DFT results

## monoclinic Nb2Ni3Pd3(001) in #11, slab: large
BEEF-vdW, on RPBE's structures results
BEEF-vdW carbon adsorption energy E_ads: 3.05 eV
BEEF-vdW oxygen adsorption energy E_ads: -1.01 eV
ΔE_C* − ΔE_O* from BEEF-vdW: 4.06 eV